Simulation summary

formula & space group & system & theory & remark & result \\
\hline
monoclinic hafnium dioxide & - & F-In pair (F_O–In_Hf), charge +1, spin 1/2, on the O site with 3 Hf at a mean 2.08 Å, about C1 symmetry, nucleus: In with 6 O at 2.09 to 2.31 Å and 1 F at 2.38 Å, part of the defect, 2.2 Å from the atom with the most spin & r2SCAN on HSE06 geometries & - & ¹¹⁵In nuclear quadrupole coupling constant 112 MHz; atomic spin population (Voronoi partitioning) -0.004 electrons \\
cubic indium sesquioxide & - & P on the O site (P_O), charge +2, spin 1/2, about C1 symmetry, nucleus: In with 6 O at 2.10 to 2.26 Å, 3.26 Å from the atom with the most spin & HSE06 & this charge is never the stable one & ¹¹⁵In nuclear quadrupole coupling constant 176 MHz; η 0.08; atomic spin population (Voronoi partitioning) 0.003 electrons; integrated s spin density inside the atomic PAW sphere 0.001 electrons; PAW-sphere p spin population of the atom 0.001 electrons; atomic d spin population ρd (PAW sphere) 0.002 electrons \\
wurtzite GaN & P63mc & Ca on Ga's site next to In on Ga's site, charge 0, spin 1/2, about C1 symmetry, nucleus: In with 4 N at 2.07 to 2.12 Å, part of the defect, 4.89 Å from the atom with the most spin & HSE06 & - & ¹¹⁵In nuclear quadrupole coupling constant -93.5 MHz; η 0.37; atomic spin population (Voronoi partitioning) 0.000 electrons \\